1. Cs2PdS2 (Cmc21): DFT (PBEsol) electron effective mass 0.96 electron masses